HSE06 predicts that a neutral P-on-Cu antisite (next to 12 Cu) in Cu7P (Fm-3m) (32-atom cell, P-rich) (remark: doubtful: it includes the strain energy of another functional's geometry) has a formation energy of -0.44 eV.
HSE06 predicts that Zn3BeSe4 (#215) has a bulk modulus of 66 GPa.
PET-MAD-S 1.6 (machine-learned potential) predicts that PbCdAsSb (#24) has an elastic Debye temperature of 162.3 K.
LDA gives Zn3Cd2MgS6 (#157) a mean electron effective mass of 0.16 m_e.
r2SCAN gives WRh3Al2 (P4/mmm) a volume of 13.6 Å³/atom.
r2SCAN gives Ge on the O site in delafossite silver gallate (#166) (1 in 14) a substitution energy of 7.05 eV.
PET-OMat-S (machine-learned potential) gives an isolated sheet of SnNiTiS3 (#11) (1 layer) (remark: doubtful: it includes the strain energy of another functional's geometry) a formation energy of -0.74 eV/atom.
LDA predicts that the (101) surface of Cr3B2 (#127) (8.9 Å film) has a work function of 4.50 eV.
r2SCAN+rVV10 predicts that Al2InNi3 (#123) has a volume of 12.7 Å³/atom.
BEEF-vdW predicts that the (11-20) surface of AuCaAs (#187) (6.5 Å film) has a calculated band gap of 0.00 eV.
PBEsol gives Li on the Fe site in linzhiite (iron disilicide) (1 in 8) a density of states within about 0.4 eV of the Fermi level of 0.358 states/eV per atom.
PBEsol predicts that the (100) surface of BiAgSTe (#129) (4.7 Å film) has an ionization energy of 4.78 eV.
r2SCAN predicts that a neutral Se vacancy (next to 2 Ti and 1 V) in a sheet of V2TiSe6 (27-atom cell, from the pure elements) has a formation energy of 1.26 eV.
r2SCAN gives Zr substituting for Ti in TiMo3Si2C6 (P3m1) (1 in 4) a density of states within about 0.4 eV of the Fermi level of 0.387 states/eV per atom.
r2SCAN gives the (110) surface of Na2LiCoH6 (Fm-3m) (9.9 Å film) an electron affinity of 2.53 eV.
PBEsol gives Au8Rh (#139) a volume of 16.6 Å³/atom.
EV93 gives AlGaSc2N4 (#12) (remark: doubtful) a mean electron effective mass of 0.46 m_e.
SOGGA gives the (001) surface of MoNaF6 (#225) (4.2 Å film) an ionization energy of 5.15 eV.
MVS predicts that a (010)-oriented film of OsTe2 (osmium ditelluride) (about 13 Å thick, with S for the outermost Te) has a work function of 4.75 eV.
r2SCAN gives Cu10Ni3Co3 (#65) a spin polarisation near the Fermi level of -55.91 %, a largest spin moment on one atom of 1.941 μB and an energy of mixing from Ni3Cu5 and Co3Cu5 in the Fmmm structure of 11.06 meV/atom.
MS-PBEl predicts that a sheet of V3Te2 (I4/mmm) (3 layers) has a density of states within about 0.2 eV of the Fermi level of 0.708 states/eV per atom.
HSE06 predicts that Se substituting for Al (site 1 of 2) in SrAl4O7 (C2/c) (1 in 8) has a substitution energy of 9.34 eV.
r2SCAN gives C on the N site (site 1 of 3) in V2Ta3N5 (#187) (1 in 20) a lattice constant a of 2.878 Å, a lattice constant c of 13.91 Å, a mean distance from the doped site to its 6 nearest neighbours of 2.152 Å and a change in volume per atom of 0.302 %.
TM predicts that a neutral B vacancy in Al3BN2P2 (P-4m2) (64-atom cell, from the pure elements) (remark: doubtful: it includes the strain energy of another functional's geometry) has a formation energy of 2.12 eV.
HSE06 gives the (001) surface of ScIrAl2 (Cmcm) (10.5 Å film) a density of states within about 0.2 eV of the Fermi level of 0.405 states/eV per atom.
PBEsol predicts that the (100) surface of BaZrN2 (P4/nmm) (10.3 Å film) has an electron affinity of 1.39 eV.
PBEsol predicts that GaAlPd4S6 (#1) has a formation energy of -0.53 eV/atom.
HSE06 gives a neutral Sc vacancy (next to 12 Cu, 3 Pd and 1 Sc) in Sc3PdCu8 (P3m1) (36-atom cell, from the pure elements) (remark: doubtful: it includes the strain energy of another functional's geometry) a formation energy of 3.15 eV.
HSE06 predicts that a neutral Nb vacancy (site 1 of 2) in HfNb2TiO8 (Pm) (24-atom cell) has a density of states within about 0.4 eV of the Fermi level of 0.353 states/eV per atom.
r2SCAN+SOC gives the (100) surface of PtSbAs (#14) (12.5 Å film) a work function of 4.86 eV.
HSE06 gives GeAs5 (#12) a calculated band gap of 0.00 eV.
SOGGA11 predicts that a neutral C-on-Ge antisite defect (site 3 of 6) in Ge6Si5C3 (#8) (28-atom cell) has a density of states within about 0.4 eV of the Fermi level of 0.099 states/eV per atom.